Computed values

[HSE06] hafnium zirconium oxide (HfZrO4) (P21, #4), Ag_{i}, ordered phase of the alloy: nearest-neighbour Ag–O distance, charge state +3 = 1.92 Å, nearest-neighbour Ag–O distance, charge state +2 = 2.00 Å, nearest-neighbour Ag–O distance, charge state +1 = 2.10 Å
[rev-vdW-DF2] dissociation of adsorbed CH2OH into HCHO* and H* on Al-terminated ZrAl3(110) (D0₂₃ structure) (remark: this method missed its lab check): ETS − EIS, with the adsorbed reactant as initial state = 0.81 eV
[TASK] C interstitial (C_i) near the interface, nitrided SiO2 on 4H-SiC polar faces, 2.2 Å into the amorphous SiO2 from interface 2, the C face, (000-1), of 4H-SiC against nitrided SiO2, bonded to 1 O + 1 Si at charge +2, bonded to 1 O + 2 Si at charge -2 (remark: one site in one model; includes a wider rearrangement of the stack; not converged with the cell's size; the same calculation in HSE06 missed its lab check): effective correlation energy U_eff at charge state +1 = -0.98 eV
[harmonic transition-state theory on r2SCAN+rVV10//rev-vdW-DF2] surface reaction TaCl(a) → Ta(a) + Cl(a) over Si-terminated TaSi2(10-12) precovered by Si at 15.7 per nm², slab area 1.53 × 10⁻¹⁴ cm² per cell (remark: the same calculation in rev-vdW-DF2 missed its lab check on clean surfaces' barriers; the surface itself rearranges; the layer rearranges into a lower form than its reference; an adsorbed state may be short-lived; the layer has a lower arrangement that the search missed; the layer rearranges into a higher form than its reference, and a lower one may exist; the layer is metastable; only an estimate, as no saddle converged): log10 of the reverse rate constant in s⁻¹ at 300 °C, per site at unit coverages = 10.3
[transition-state theory with Eckart tunneling on CCSD(T)//ωB97X-D3(BJ)] protonolysis reaction MoO2(CH3O)Br(g) + CH3OH(g) → MoO2(CH3O)2(g) + HBr(g) (remark: the same calculation in ωB97M-V missed its lab check on rates; its basis overbinds saddles with such heavy atoms, so the barrier is probably too low): log10 k_HPL at 100 °C (k in cm³/molecule/s) = -18.8, log10 k_HPL at 200 °C (k in cm³/molecule/s) = -17.9, log10 k_HPL at 300 °C (k in cm³/molecule/s) = -17.4, log10 k_HPL at 400 °C (k in cm³/molecule/s) = -16.9
[optB86b-vdW] PtSSe (S-Pt-Se from the bottom) on SnS2 bilayer midway between AbC AbC and AbC BcA stacking, site order bottom to top, uppercase = anion, coherently strained layers (remark: not checked against measurements): out-of-plane potential difference (top minus bottom, in vacuum) = 625.9 mV
[r2SCAN on r2SCAN+rVV10 geometries] clean NiSi(010) surface (indexed in Pnma with b as the shortest axis), surface Si atom (bonded to 4 Ni and Si, and to O of the adsorbate; 0.1 Å above the adsorbate-free surface's top heavy atom; one of 3 alike) beside intact adsorbed Ti(OMe)4, areal coverage of 0.89 per square nanometer (remark: the thin slab distorts; the surface is metastable, as it has a lower form; partly dissociated, with a bond stretched by over 18%): ground-state q_Bader(Si) = 0.94 e, final-state Bader charge of Si, including the core-hole charge = 0.24 e, range of initial-state Si 2p3/2 core-level shifts among like atoms (max − min) = 0.08 eV
[LAK on r2SCAN geometries] Zn2SnO4 (P4122) with 25% Si substitution for Sn (3.1×10²¹ cm⁻³), periodic dopants in the neutral charge state, lattice vectors of the r2SCAN-relaxed undoped host, spin-orbit effects omitted (remark: the same calculation in HSE06 missed its lab check; other states lie between the host-like edges): calculated doping-induced band gap change between the host-like band edges = -0.018 eV